intermetallic Ga₇Sn₃ (space group C2/m, #12) by DFT-PBEsol => ⟨d⟩ from the Ga site to its 12 NNs 3.097 Å